Computed values

compound	system	theory	remark	result
unpassivated silicon (100) in the p(2×2) tilted-dimer structure	O atom (bonded to C, and to Si of the surface; O-C 1.31 Å, O-surface Si 1.83 Å) of intact adsorbed Mo(CO)6, at a coverage of 0.85/nm²	r²SCAN ΔSCF on r²SCAN+rVV10 geometries	not checked against measurements; at best metastable, as a reacted form is lower	initial-state part of the O 1s shift (relative to O bonded to C in gaseous hexacarbonylmolybdenum) -0.27 eV
6-layer stack of BN in Ab Bc Ab Bc Ab Bc stacking	atomic planes listed from the bottom, A/B/C for anions and a/b/c for cations	optB86b-vdW	not checked against measurements	spacing between the facing atomic planes of layers 1 and 2 (from the bottom) 3.258 Å; spacing between the facing atomic planes of layers 2 and 3 (from the bottom) 3.246 Å; spacing between the facing atomic planes of layers 3 and 4 (from the bottom) 3.245 Å; spacing between the facing atomic planes of layers 4 and 5 (from the bottom) 3.246 Å; spacing between the facing atomic planes of layers 5 and 6 (from the bottom) 3.255 Å
amorphous In-Ga-Zn oxide (In:Ga:Zn = 2:1:1)	O atom (bonded to 3 In and 1 Zn; 3.26 Å from the defect) at an O vacancy holding one H (charge +1; as H on metal; the missing O was bonded to 3 In and 1 Zn; nearest metals Zn at 1.9 Å, In at 2.2 Å, In at 2.4 Å, In at 2.6 Å and In at 3.5 Å)	r2SCAN meta-GGA	not checked against measurements; a learned potential made the glass; without the cell's charged background, about 0.2 eV higher per unit of positive charge; with the core hole its sign may differ	initial-state O 1s binding-energy shift (relative to its element's mean in the defect-free film) -0.04 eV; initial-state O 1s binding-energy shift (relative to the same atom without the defect) -0.01 eV
gas-phase dissociative ionization e⁻ + CuMe2 → CuMe⁺ + CH3 + 2 e⁻	-	PBE0-D3(BJ)//ωB97X-D3(BJ)	not checked against measurements; the double hybrid and the other functionals disagree	thermochemical threshold energy at 0 K 9.83 eV